| crystal | symmetry | method | energy above hull [meV/atom] | cohesive energy [eV/atom] | density [g/cm³] |
|---|---|---|---|---|---|
| LiBC2O4F2·2H2O | P2_1/c | r2SCAN+rVV10 | 56 | 4.90 | 1.98 |